Computed values

revPBE predicts that a 2D sheet of TaSnSe4 (ε_biax = +2.4% in plane) has an E_vac − EF of 5.12 eV.